Q: What does r2SCAN+rVV10 give for Sr₂₄As₂₈Te₂₇ (Pm)?
A: The density is 4.98 g/cm³, the energy above competing phases is 32 meV/atom and the cohesive energy is 3.74 eV/atom.

Task: estimate the r²SCAN result for Zr6Al4N3 (C2/m).
Answer: density 5.69 g/cm³, energy above competing phases 74 meV/atom, cohesive energy 5.98 eV/atom and states at Fermi level 0.34 per eV per atom

Task: estimate the r²SCAN result for HfFeSn (F-43m).
Answer: density 9.77 g/cm³, energy above competing phases 129 meV/atom, cohesive energy 4.91 eV/atom and states at Fermi level 0.38 per eV per atom

Task: estimate the GGA-PBEsol result for La5ThAlGe5 (P21/m).
Answer: density 7.00 g/cm³, energy above competing phases 43 meV/atom and states at Fermi level 0.86 per eV per atom

Q: What does r2SCAN+rVV10 give for KIr₄GaAl₂Ge (P4/nmm)?
A: The density is 11.00 g/cm³, the energy above competing phases is 41 meV/atom, the cohesive energy is 5.72 eV/atom and the states at Fermi level is 0.23 per eV per atom.

Q: What does r²SCAN give for ilmenite silver bismuthate?
A: The density is 8.23 g/cm³, the cohesive energy is 3.40 eV/atom and the states at Fermi level is 0.154 per eV per atom.
Measurements on it find a density of 8.18 g/cm³ (ilmenite-type, 296 K, from unit cell, neutron powder diffraction).

Task: estimate the r²SCAN result for CsInC₄ (P6/mmm).
Answer: density 3.80 g/cm³, energy above competing phases 10 meV/atom, cohesive energy 5.71 eV/atom and states at Fermi level 0.35 per eV per atom

Task: estimate the r²SCAN result for NaY3Sc4Si3Te (P4/nmm).
Answer: density 3.98 g/cm³, energy above competing phases 52 meV/atom, cohesive energy 4.59 eV/atom and states at Fermi level 0.49 per eV per atom

Task: estimate the r²SCAN result for Au₃Ti₁₀N₉ (P3̄m1).
Answer: density 8.26 g/cm³, energy above competing phases 14 meV/atom, cohesive energy 6.20 eV/atom and states at Fermi level 0.40 per eV per atom

Task: estimate the r2SCAN+rVV10 result for GaSb₃O₆(PO₄)₂ (R3̄m).
Answer: density 4.80 g/cm³, energy above competing phases 86 meV/atom and cohesive energy 4.79 eV/atom

Q: What does r²SCAN give for CoGaSn (R3̄m)?
A: The density is 8.06 g/cm³, the cohesive energy is 3.59 eV/atom and the states at Fermi level is 0.66 per eV per atom.

Q: What does r2SCANh give for Ga₁₆AlSn₇O₃₉F (Pm)?
A: The density is 5.87 g/cm³ and the energy above competing phases is 91 meV/atom.